DFT results

When one Ir atom on free-standing monolayer 1T-HfS2 with two S vacancies, one in each face and as close as they can be is calculated with RPBE on r2SCAN+rVV10 geometries (remark: the same calculation in r2SCAN+rVV10 missed its lab check), the binding energy (at its deepest site, against the free atom, positive if bound) is 7.27 eV, the energy relative to the free atom (at the transition state for passing through) is -5.14 eV, the energy relative to an adatom on the pristine sheet (at its deepest site) is -3.14 eV and the energy relative to an adatom on the pristine sheet (at the transition state for passing through) is -1.01 eV.
We ran PBEsol on rescaled r2SCAN geometries on the Ti-P pair (Ti on Cu's site and P on Cu's site) in Cu (Fm-3m) (108-site supercell, 3.57 Å apart, on lattice sites 3.57 Å apart, sharing 4 host neighbours) (remark: the same calculation in r2SCAN missed its lab check on indium's pairs in Cu and Ag) and found that its binding energy (positive if they attract) is -0.087 eV.
We ran PBEsol on rescaled r2SCAN geometries on the F-O pair (F off-centre on a vacant Al site and interstitial O) in aluminium (Al) (Fm-3m) (108-site supercell, F–O distance 3.21 Å, no shared host neighbors, F coordinated by 3 Al and O by 3 Al) (remark: not checked against measurements; takes r2SCAN's k-mesh correction, which is too large for this functional; may include binding to the vacancy beside F; the interaction reaches far, so further shells and periodic images may matter) and found that its binding energy (positive if they attract) is 0.183 eV.
We ran RPBE on r2SCAN+rVV10 geometries on single Al atom on free-standing ML 1H-WS2 with one empty S column (remark: the same calculation in r2SCAN+rVV10 missed its lab check) and found that its binding energy (at its deepest site, against the free atom, positive if bound) is 1.40 eV, its energy relative to the free atom (at the transition state for passing through) is 1.98 eV, its energy relative to an adatom on the pristine sheet (at its deepest site) is -0.90 eV and its energy relative to an adatom on the pristine sheet (at the transition state for passing through) is 2.49 eV.
We ran HSE06+rVV10 on r2SCAN+rVV10 geometries on a single Cr atom adsorbed on a free-standing 1H-MoS2 monolayer containing one substitutional Re at one Mo site (remark: the same calculation in r2SCAN+rVV10 missed its lab check) and found that its binding energy (at its deepest site, against the free atom, positive if bound) is 1.35 eV and its energy relative to an adatom on the pristine sheet (at its deepest site) is -0.14 eV.
When single Re atom on freestanding 1H-WS2 monolayer with one S vacancy in the top S layer is calculated with HSE06+rVV10 on r2SCAN+rVV10 geometries (remark: the same calculation in r2SCAN+rVV10 missed its lab check; a second code binds it more weakly), the binding energy (at its deepest site, against the free atom, positive if bound) is 4.60 eV and the energy relative to the free atom (at the transition state for passing through) is -0.14 eV.
When single Mg atom on freestanding pristine monolayer PtSe2 in the 1T phase is calculated with RPBE on r2SCAN+rVV10 geometries (remark: the same calculation in r2SCAN+rVV10 missed its lab check; may not be converged), the binding energy (at its deepest site, against the free atom, positive if bound) is 1.33 eV and the energy relative to the free atom (at the transition state for passing through) is 0.68 eV.
When the F-O pair (interstitial F and interstitial O) in copper dialuminide (CuAl2) (I4/mcm) (modelled in a 96-site supercell of the θ phase) is calculated with PBEsol on rescaled r2SCAN geometries (remark: not checked against measurements), the binding energy (of the most stable configuration found, positive if they attract) is 0.288 eV.
We ran RPBE on r2SCAN+rVV10 geometries on one Y atom on suspended single-layer 1H-MoS2 with a vacancy cluster of one Mo plus three nearest-neighbour S atoms, cut from the top face (remark: the same calculation in r2SCAN+rVV10 missed its lab check) and found that its binding energy (at its deepest site, against the free atom, positive if bound) is 5.78 eV, its energy relative to the free atom (at the transition state for passing through) is -5.12 eV, its energy relative to an adatom on the pristine sheet (at its deepest site) is -3.99 eV and its energy relative to an adatom on the pristine sheet (at the transition state for passing through) is -3.33 eV.
We ran HSE06+rVV10 on r2SCAN+rVV10 geometries on one Ni atom on free-standing monolayer h-BN with a six-atom hole (one ring) (remark: the same calculation in r2SCAN+rVV10 missed its lab check) and found that its binding energy (at its deepest site, against the free atom, positive if bound) is 4.56 eV and its energy relative to an adatom on the pristine sheet (at its deepest site) is -4.33 eV.
When a single Ir atom on free-standing graphene with a V_C monovacancy, 4% biaxial tensile strain is calculated with r2SCAN+rVV10 (remark: this method missed its lab check), the binding energy (at its deepest site, against the free atom, positive if bound) is 10.23 eV, the energy relative to the free atom (at the transition state for passing through) is -8.59 eV, the energy relative to bulk Ir (at its deepest site) is -2.64 eV, the energy relative to bulk Ir (at the transition state for passing through) is -1.01 eV, the energy relative to an adatom on the pristine sheet (at its deepest site) is -8.67 eV and the energy relative to an adatom on the pristine sheet (at the transition state for passing through) is -7.03 eV.
When Ru adatom on a free-standing 1H-WSe2 monolayer with two neighbouring V_Se2 column vacancies, top and bottom Se missing in each is calculated with r2SCAN+rVV10 (remark: this method missed its lab check), the binding energy (at its deepest site, against the free atom, positive if bound) is 5.22 eV, the energy relative to the free atom (at the transition state for passing through) is -4.94 eV, the energy relative to bulk Ru (at its deepest site) is 1.45 eV, the energy relative to bulk Ru (at the transition state for passing through) is 1.73 eV, the energy relative to an adatom on the pristine sheet (at its deepest site) is -3.04 eV and the energy relative to an adatom on the pristine sheet (at the transition state for passing through) is -2.76 eV.